Calculated properties

NbVTe2 [P2/c, #13] by r2SCAN+rVV10 (remark: the magnetic order is undecided) -> largest atomic moment 2.48 μB, magnetisation 0.00 T